RPBE//rev-vdW-DF2 gives MoO<sub>2</sub>Br<sub>2</sub> on CO-precovered Mo(321) (7.2 CO/nm²) (A = 1.11 nm²) (remark: the same calculation in rev-vdW-DF2 missed its lab check on clean surfaces; the layer rearranges into a higher form than its reference, and a lower one may exist; it may split as it lands) an adsorption energy ΔE<sub>ads</sub> (exothermic negative) of -2.45 eV. r2SCAN on HSE06 geometries gives N<sub>O</sub>-Mg<sub>Al</sub> in alpha-Al<sub>2</sub>O<sub>3</sub> (charge 0, spin 1, about C1 symmetry, nucleus: Mg with 5 O at 1.90 to 2.13 Å and 1 N at 2.30 Å, part of the defect, 2.3 Å from the atom with the most spin) an e²qQ/h for ²⁵Mg of 7.76 MHz and a N↑ − N↓ in the atom's Voronoi cell of 0.016 electrons. harmonic transition-state theory on RPBE//rev-vdW-DF2 predicts that dmap(ads) + CH<sub>3</sub>CH<sub>2</sub>OH(ads) → Hdmap(ads) + CH<sub>3</sub>CH<sub>2</sub>O(ads) on Cu(111) (Hdmap: 1-dimethylamino-2-propanol, dmap: 1-dimethylamino-2-propoxide) has a 200 °C forward rate constant per site at unit coverages, log10(k/s⁻¹) of 10.4, a 300 °C forward rate constant per site at unit coverages, log10(k/s⁻¹) of 10.6, a 400 °C forward rate constant per site at unit coverages, log10(k/s⁻¹) of 10.7 and a log10 k<sub>b</sub> (s⁻¹ per site, unit coverages) at 300 °C of 10.9. LDA predicts that polar orthorhombic (Pca21) Hf0.5Zr0.5O2 with Sc on 12.5% of the cation sites and Mo on 6.25% of the cation sites (stress-free, one quasi-random Hf13Zr13Sc4Mo2O64 cell, uniform polarization reversal with oxygen crossing the cation planes, through Pbcm) (remark: not checked against measurements) has a ferroelectric switching barrier of 152.6 meV per formula unit, a total energy change on polarization reversal with the dopant configuration frozen of -0.3 meV per formula unit and a P<sub>s</sub> along c (ΔP/2) of 70.3 μC/cm2. HSE gives O<sub>P</sub>-N<sub>P</sub> in InP (charge 0, spin 1/2, about Cs symmetry, nucleus: O with 3 In at 2.19 to 2.20 Å, part of the defect, 3.15 Å from the atom with the most spin) an isotropic ¹⁷O hyperfine constant A<sub>iso</sub> of -101 MHz, an A<sub>dip</sub>(¹⁷O) (A∥ = A<sub>iso</sub> + 2A_dip) of -5.35 MHz, a ¹⁷O quadrupolar coupling constant C<sub>Q</sub> of 5.87 MHz, a η<sub>Q</sub> of 0.02, a N↑ − N↓ in the atom's Voronoi cell of 0.077 electrons and an integrated s spin density inside the atomic PAW sphere of 0.011 electrons. r2SCAN on r2SCAN+rVV10 geometries predicts that La substituting for Hf paired with an O vacancy at the 180° domain wall on (100) in polar orthorhombic (Pca2₁) HfO<sub>2</sub> (reversed tetragonal distortion with in-register polar layers, q = +1, complex at (0, 0, 0) and (-0.25, -0.25, 0.25) of the nonpolar parent cell, 3-coordinated O site, 51 Å² of wall per defect, wall motion via oxygen crossing the cation plane) (remark: not checked against measurements; the wall slides freely from some places; a well on the path isn't counted; uncorrected for its images' field, which can attract the wall) has an E<sub>a</sub> for domain-wall motion past the defect (overall, easy direction) of 1.210 eV and an overall activation energy for the domain wall to cross the defect, harder direction of 1.335 eV. HISS gives v<sub>O</sub>-v<sub>Hf</sub> in monoclinic HfO<sub>2</sub> (3-fold Hf-coordinated O site, mean distance 2.08 Å, total magnetic moment 1 μB for q = +1 and 0 μB for q = 0) a configuration coordinate displacement ΔQ for the +1/0 transition of 4.66 amu^½ Å and a peak atomic displacement for the +1/0 charge-state pair of 0.42 angstrom. dielectric-dependent r2SCAN hybrid on r2SCAN geometries gives P dopant on the C sublattice at the Si core of the 90° Shockley partial on the basal plane in hexagonal SiC (space group No. 186) (4H polytype, Burgers vector 1/3⟨1-100⟩, line along ⟨11-20⟩, glide plane (0001), core structure: glide set, with the single-period reconstruction, one defect per 12.3 Å of line) (remark: the same calculation in r2SCAN missed its lab check in Si) a defect–dislocation binding energy for q = +1, positive for attraction of 1.70 eV. rev-vdW-DF2 predicts that the loss of one Cl atom from adsorbed RhCl(PF3)2 to the Rh(211) surface, leaving Rh(PF3)2* and Cl*, at a CH3 precoverage of 7.9 per nm² (1.78 nm² cell) (remark: this method missed its lab check on clean surfaces' barriers; the layer rearranges into a higher form than its reference, and a lower one may exist; a pose with a barely broken bond is lower; an adsorbed state may be short-lived; the barrier may be too high, as the path starts above the reactants' lowest state; the saddle has no imaginary mode on a rigid slab; the search may have missed a lower arrangement of the layer) has an activation energy from the adsorbed reactant of 0.61 eV. HSE06 on r2SCAN geometries predicts that a Zn atom (bonded to 4 O at 1.90 to 2.08 Å) in amorphous In-Ga-Zn oxide (In:Ga:Zn = 5:1:6) (defect-free, quenched sample 7) (remark: such values missed their lab check; a learned potential made the glass) has a QCC C_Q for Zn-67 of -24.9 MHz. r2SCAN with half a core hole predicts that an O atom (neighbours Zn at 1.95 Å (which has 4 O), Zn at 1.96 Å (4 O), Zn at 2.00 Å (4 O), Ga at 2.11 Å (5 O)) in amorphous Ga-Zn oxide (Ga:Zn = 1:5) (defect-free, quenched sample 3, 1 eV broadening, energy scale calibrated to ZnO's measured peak) (remark: such values missed their lab check; a learned potential made the glass) has an O K-edge absorption onset at a cross section of 0.25 Mb of 532.10 eV, a center of mass of the O K-edge XAS spectrum between 528 and 548 eV of 538.91 eV, a location of the 1st of 2 maxima in the O K-edge absorption cross-section of 534.4 eV and an energy of the 2nd of 2 maxima in the oxygen K-edge X-ray absorption spectrum of 544.4 eV. harmonic transition-state theory on r2SCAN+rVV10//rev-vdW-DF2 predicts that the reaction Si3H8* → SiH3SiH2* + SiH3* on Si-terminated TaSi2(10-12) precovered with 3.9 N(CH3)2 per nm² (1.53 nm² cell) (remark: the same calculation in rev-vdW-DF2 missed its lab check on clean surfaces' barriers; the surface itself rearranges; an adsorbed state may be short-lived; the layer rearranges into a higher form than its reference, and a lower one may exist; only an estimate, as no saddle converged) has a log10 k<sub>b</sub> (s⁻¹ per site, unit coverages) at 300 °C of -5.6.